At the DFT-r2SCAN level, Sb3O4F [P21/c, #14] (at a temperature of 600 K) shows a κL along a in a single 100 nm grain of 0.87 W/mK, a grain-interior phonon thermal conductivity parallel to b at 100 nm grain size of 0.73 W/mK and a lattice thermal conductivity κL of an individual 100 nm crystallite along the c axis of 0.87 W/mK.

At the r²SCAN+rVV10 level, Al3AsSe3 [Cm] (at 600 K) shows a κL along a in a single 100 nm grain of 2.6 W/mK, a grain-interior phonon thermal conductivity parallel to b at 100 nm grain size of 5.5 W/mK and a lattice thermal conductivity κL of an individual 100 nm crystallite along the c axis of 2.5 W/mK.

According to DFT-r2SCAN, BaBe(PO4)F [Cc, #9] (at a temperature of 300 K) has a κL along a in a single 100 nm grain of 1.5 W/mK, a grain-interior phonon thermal conductivity parallel to b at 100 nm grain size of 1.4 W/mK and a lattice thermal conductivity κL of an individual 100 nm crystallite along the c axis of 2.2 W/mK.

At the DFT-r2SCAN level, paracelsian (BaAl2Si2O8) (at a temperature of 600 K) shows a κL along a in a single 100 nm grain of 2.0 W/mK, a grain-interior phonon thermal conductivity parallel to b at 100 nm grain size of 1.8 W/mK and a lattice thermal conductivity κL of an individual 100 nm crystallite along the c axis of 1.7 W/mK.

At the DFT-r2SCAN level, La3SiN4F [Pnma, #62] (at a temperature of 300 K) shows a κL along a in a single 100 nm grain of 2.2 W/mK, a grain-interior phonon thermal conductivity parallel to b at 100 nm grain size of 1.9 W/mK and a lattice thermal conductivity κL of an individual 100 nm crystallite along the c axis of 1.7 W/mK.

At the DFT-r2SCAN level, Lu2TiO5 (lutetium titanium oxide) [Pnma, #62] (at a temperature of 300 K) shows a κL along a in a single 100 nm grain of 3.0 W/mK, a grain-interior phonon thermal conductivity parallel to b at 100 nm grain size of 5.8 W/mK and a lattice thermal conductivity κL of an individual 100 nm crystallite along the c axis of 3.4 W/mK.

According to DFT-r2SCAN, BaGe(AsO4)2 [C2/m, #12] (at a temperature of 300 K) has a κL along a in a single 100 nm grain of 1.7 W/mK, a grain-interior phonon thermal conductivity parallel to b at 100 nm grain size of 3.1 W/mK and a lattice thermal conductivity κL of an individual 100 nm crystallite along the c axis of 1.4 W/mK.

At the r²SCAN+U level, Sr4Fe4O11 [Cmmm] (at 600 K) shows a κL along a in a single 100 nm grain of 1.9 W/mK, a grain-interior phonon thermal conductivity parallel to b at 100 nm grain size of 1.8 W/mK and a lattice thermal conductivity κL of an individual 100 nm crystallite along the c axis of 1.9 W/mK.

At the r²SCAN+U+rVV10 level, NiHfCl6 (nickel hafnium chloride) [P-31c, #163] (at a temperature of 300 K) shows a κL along a in a single 100 nm grain of 2.2 W/mK, a grain-interior phonon thermal conductivity parallel to b at 100 nm grain size of 2.2 W/mK and a lattice thermal conductivity κL of an individual 100 nm crystallite along the c axis of 0.57 W/mK.

According to r²SCAN+rVV10, Ba2ScInS5 (barium scandium indium sulfide) [Cmc21, #36] (at a temperature of 300 K) has a κL along a in a single 100 nm grain of 2.5 W/mK, a grain-interior phonon thermal conductivity parallel to b at 100 nm grain size of 0.88 W/mK and a lattice thermal conductivity κL of an individual 100 nm crystallite along the c axis of 1.2 W/mK.

According to DFT-r2SCAN, AgAuF4 (silver gold fluoride) [I4/mcm, #140] (at a temperature of 300 K) has a κL along a in a single 100 nm grain of 1.1 W/mK, a grain-interior phonon thermal conductivity parallel to b at 100 nm grain size of 1.1 W/mK and a lattice thermal conductivity κL of an individual 100 nm crystallite along the c axis of 1.2 W/mK.

At the r²SCAN+rVV10 level, WMo3Te2Se2S4 [P3m1] (at 600 K) (remark: metallic, and in good metals electrons carry most of the heat; the lattice part leaves out scattering by electrons, so may be too high) shows a κL along a in a single 100 nm grain of 17 W/mK, a grain-interior phonon thermal conductivity parallel to b at 100 nm grain size of 17 W/mK and a lattice thermal conductivity κL of an individual 100 nm crystallite along the c axis of 0.22 W/mK.

At the DFT-r2SCAN level, HgZnS2 (mercury zinc sulfide) [Pmn21, #31] (at a temperature of 300 K) shows a κL along a in a single 100 nm grain of 1.5 W/mK, a grain-interior phonon thermal conductivity parallel to b at 100 nm grain size of 0.58 W/mK and a lattice thermal conductivity κL of an individual 100 nm crystallite along the c axis of 0.85 W/mK.

At the DFT-r2SCAN level, GaNbO4 (gallium niobium oxide) [C2/m, #12] (at a temperature of 300 K) shows a κL along a in a single 100 nm grain of 4.3 W/mK, a grain-interior phonon thermal conductivity parallel to b at 100 nm grain size of 7.2 W/mK and a lattice thermal conductivity κL of an individual 100 nm crystallite along the c axis of 4.7 W/mK.

At the DFT-r2SCAN level, Na2MgSiO4 [Pna21, #33] (at a temperature of 300 K) shows a κL along a in a single 100 nm grain of 1.3 W/mK, a grain-interior phonon thermal conductivity parallel to b at 100 nm grain size of 1.4 W/mK and a lattice thermal conductivity κL of an individual 100 nm crystallite along the c axis of 2.0 W/mK.

At the DFT-r2SCAN level, DyAlO3 perovskite (at a temperature of 600 K) shows a κL along a in a single 100 nm grain of 3.7 W/mK, a grain-interior phonon thermal conductivity parallel to b at 100 nm grain size of 4.4 W/mK and a lattice thermal conductivity κL of an individual 100 nm crystallite along the c axis of 4.1 W/mK.

At the DFT-r2SCAN level, BaCrS2 (barium chromium sulfide) [P4/nmm, #129] (at a temperature of 300 K) shows a κL along a in a single 100 nm grain of 3.0 W/mK, a grain-interior phonon thermal conductivity parallel to b at 100 nm grain size of 3.0 W/mK and a lattice thermal conductivity κL of an individual 100 nm crystallite along the c axis of 1.5 W/mK.

According to r²SCAN+rVV10, Cd2Br3F [C2/m] (at 300 K) has a κL along a in a single 100 nm grain of 0.56 W/mK, a grain-interior phonon thermal conductivity parallel to b at 100 nm grain size of 2.1 W/mK and a lattice thermal conductivity κL of an individual 100 nm crystallite along the c axis of 1.1 W/mK.

According to r²SCAN+rVV10, BN [P-6m2] (at 300 K) has a κL along a in a single 100 nm grain of 160 W/mK, a grain-interior phonon thermal conductivity parallel to b at 100 nm grain size of 160 W/mK and a lattice thermal conductivity κL of an individual 100 nm crystallite along the c axis of 3.7 W/mK.

At the DFT-r2SCAN level, LiUN2 (lithium uranium nitride) [I41/amd, #141] (at a temperature of 300 K) shows a κL along a in a single 100 nm grain of 5.5 W/mK, a grain-interior phonon thermal conductivity parallel to b at 100 nm grain size of 5.5 W/mK and a lattice thermal conductivity κL of an individual 100 nm crystallite along the c axis of 5.2 W/mK.

According to DFT-r2SCAN, BaAl2GeS6 [P1] (at 300 K) has a κL along a in a single 100 nm grain of 0.82 W/mK, a grain-interior phonon thermal conductivity parallel to b at 100 nm grain size of 0.82 W/mK and a lattice thermal conductivity κL of an individual 100 nm crystallite along the c axis of 0.86 W/mK.

According to r²SCAN+rVV10, ScHBrCl [P63mc, #186] (at a temperature of 600 K) has a κL along a in a single 100 nm grain of 5.3 W/mK, a grain-interior phonon thermal conductivity parallel to b at 100 nm grain size of 5.3 W/mK and a lattice thermal conductivity κL of an individual 100 nm crystallite along the c axis of 0.48 W/mK.

According to DFT-r2SCAN, Sr3PtO6 (strontium platinum oxide) [R-3, #148] (at a temperature of 600 K) has a κL along a in a single 100 nm grain of 2.1 W/mK, a grain-interior phonon thermal conductivity parallel to b at 100 nm grain size of 2.1 W/mK and a lattice thermal conductivity κL of an individual 100 nm crystallite along the c axis of 1.6 W/mK.

At the DFT-r2SCAN level, Ca3GaN3 (calcium gallium nitride) [P63/m, #176] (at a temperature of 300 K) shows a κL along a in a single 100 nm grain of 4.2 W/mK, a grain-interior phonon thermal conductivity parallel to b at 100 nm grain size of 4.2 W/mK and a lattice thermal conductivity κL of an individual 100 nm crystallite along the c axis of 5.0 W/mK.

At the DFT-r2SCAN level, RhNbO4 (rhodium niobium oxide) [P2/c, #13] (at a temperature of 300 K) shows a κL along a in a single 100 nm grain of 7.0 W/mK, a grain-interior phonon thermal conductivity parallel to b at 100 nm grain size of 6.7 W/mK and a lattice thermal conductivity κL of an individual 100 nm crystallite along the c axis of 12 W/mK.

According to DFT-r2SCAN, Ba7Ti2Ta4O21 (barium titanium tantalum oxide) [R-3m, #166] (at a temperature of 300 K) has a κL along a in a single 100 nm grain of 3.0 W/mK, a grain-interior phonon thermal conductivity parallel to b at 100 nm grain size of 3.0 W/mK and a lattice thermal conductivity κL of an individual 100 nm crystallite along the c axis of 1.8 W/mK.

According to DFT-r2SCAN, BiGaO3 (bismuth gallium oxide) [Pmc21, #26] (at a temperature of 300 K) has a κL along a in a single 100 nm grain of 3.5 W/mK, a grain-interior phonon thermal conductivity parallel to b at 100 nm grain size of 1.7 W/mK and a lattice thermal conductivity κL of an individual 100 nm crystallite along the c axis of 1.5 W/mK.

At the DFT-r2SCAN level, CaAu2F8 [I422] (at 600 K) shows a κL along a in a single 100 nm grain of 0.98 W/mK, a grain-interior phonon thermal conductivity parallel to b at 100 nm grain size of 0.98 W/mK and a lattice thermal conductivity κL of an individual 100 nm crystallite along the c axis of 1.5 W/mK.

At the DFT-r2SCAN level, Li2Ga2GeS6 [Fdd2] (at 300 K) shows a κL along a in a single 100 nm grain of 1.3 W/mK, a grain-interior phonon thermal conductivity parallel to b at 100 nm grain size of 0.93 W/mK and a lattice thermal conductivity κL of an individual 100 nm crystallite along the c axis of 0.86 W/mK.

At the DFT-r2SCAN level, LaPaN2Te [I4mm, #107] (at a temperature of 600 K) shows a κL along a in a single 100 nm grain of 4.6 W/mK, a grain-interior phonon thermal conductivity parallel to b at 100 nm grain size of 4.6 W/mK and a lattice thermal conductivity κL of an individual 100 nm crystallite along the c axis of 0.82 W/mK.

At the r²SCAN+rVV10 level, RbYTe2 (rubidium yttrium telluride) [P63/mmc, #194] (at a temperature of 300 K) shows a κL along a in a single 100 nm grain of 2.3 W/mK, a grain-interior phonon thermal conductivity parallel to b at 100 nm grain size of 2.3 W/mK and a lattice thermal conductivity κL of an individual 100 nm crystallite along the c axis of 1.6 W/mK.

According to DFT-r2SCAN, ZnF3 (zinc fluoride) [R-3c, #167] (at a temperature of 300 K) (remark: metallic, and in good metals electrons carry most of the heat; the lattice part leaves out scattering by electrons, so may be too high) has a κL along a in a single 100 nm grain of 3.8 W/mK, a grain-interior phonon thermal conductivity parallel to b at 100 nm grain size of 3.8 W/mK and a lattice thermal conductivity κL of an individual 100 nm crystallite along the c axis of 5.8 W/mK.